Calculated properties

compound; case; theory; remark; result
hydroxylated (0001) surface of α-Al2O3 with a bridging OH coverage of 15.3 per nm²; ordered monolayer of the silanetriol C11H27NO3Si (O-H* + R-Si(OH)3 → O-Si(OH)2R* + H2O, R = 11-aminoundecyl), 5.11 molecules/nm², 1 per cell; r²SCAN+rVV10 on rev-vdW-DF2 geometries; "this kind of calculation missed its lab check; such changes were mostly too negative; the silanes aren't cross-linked"; vacuum level shift ΔE_vac on coating, excluding band bending 0.80 eV
Hf-doped (11-21)[1-100] symmetric tilt GB in hcp Ru; on the Ru site under the strongest compression, 1 solute/0.84 nm²; r²SCAN; this method missed its lab check; segregation energy relative to a substitutional site in bulk Ru (negative = favorable segregation) -0.13 eV